First-principles data

| compound | space group | case | theory | result |
|---|---|---|---|---|
| tetragonal In2PSb | I-42d | - | DFT (PBEsol) | compression modulus 53 GPa |
| orthorhombic SnSi2Ge3 | Cmc2_1 | (010) facet, slab thickness 10.5 Å, H-passivated | DFT (LDA) | electron affinity (EA) 3.56 eV |
| tetragonal CeSF | P4/nmm | - | DFT (r2SCAN) | near-Fermi-level density of states (DOS, window half-width ≈ 0.2 eV) 1.677 states/eV per atom; spin polarization around the Fermi energy 99.78 %; highest spin moment of any atom 0.948 μB |
| monoclinic NbVO5 | C2/m | Sn_Nb defect, 1 out of 6 | r2SCAN+D3(BJ) | theoretical maximum bandgap in the neighbourhood of the Fermi energy 1.881 eV; theoretical E_LUMO − E_HOMO 1.881 eV |